## monoclinic Na3NpSe6Y2 (C2/m)
r2SCAN+rVV10 results
distance to the next valence band of its spin: 0.00 eV